Calculated properties

(EtCp)Ir(CHD)/NH$_{3}$ thermal ALD process for Ir on Ir(211), doses: 10 Pa for 2 s then 100 Pa for 10 s, with 5 s purges, chd: 1,3-cyclohexadiene by a mean-field microkinetic model on optB88-vdW//rev-vdW-DF2 (worse than guessing on published processes) (remark: this model missed its lab check; every site acts as a step edge in the model; the precursor already loosens a ligand as it lands; the model has no sink for the precursor's carbon, so any that stays limits growth; unlimited, CVD-like growth from an endless supply of gas, with solid C favoured; not yet steady) -> net Ir deposition per ALD cycle at 100 °C 15 atoms/nm², net Ir deposition per ALD cycle at 400 °C 1.6 atoms/nm²